Calculated properties

At the r2SCAN level, Ti substituting for Hf at the (011) twin boundary in monoclinic HfO2 (substituting for Hf 3.0 Å from the boundary plane, charge 0, one solute atom per 1.13 nm²) (remark: not checked against measurements) shows an energy change on moving the solute from a substitutional site in bulk HfO$_{2}$ to the segregation site of -0.10 eV.

According to r2SCAN, He interstitial at an a-type TED in silicon carbide (P6$_{3}$mc) (4H polytype, b = 1/3⟨11-20⟩, line direction [0001], slip plane (1$\bar{1}$00), lowest-energy core found, defect spacing 10.1 Å along the line) (remark: this method missed its lab check in Si; may not be converged with the cell's size; a better reconstructed core would probably bind less) has a binding energy to the dislocation (positive = attractive) at a Fermi level 0.69 eV above the VBM of 1.54 eV and a binding energy to the dislocation (positive = attractive) at a Fermi level 1.38 eV above the VBM of 1.56 eV.

At the RPBE//rev-vdW-DF2 level, the Mo$_{3}$Si(110) surface reaction SiHCl$_{3}$* → SiCl$_{3}$* + H* (Si-terminated slab, 8.9 at./nm² of preadsorbed Si) (slab area 1.35 × 10⁻¹⁴ cm² per cell) (remark: the reactant is unbound in this method, so this means little) shows a transition-state energy relative to the adsorbed reactant of 0.88 eV.

At the HSE06 ΔSCF on r2SCAN+rVV10 geometries level, a C atom (in C2H4; bonded to 2 H and C, and to Si of the surface) of reacted C2H4 (inserted into a surface Ge-Si bond) on Si$_{0.5}$Ge$_{0.5}$(100)-2×1 with 1 ML of Cl (one on every dimer atom) (surface concentration Γ = 0.82 nm⁻²) (remark: not checked against measurements; one random arrangement of the alloy; other products may be lower) shows a C 1s CLS vs. the C site with 2 H and one C as bonded neighbors in gas-phase C$_{2}$H$_{4}$ of -1.13 eV.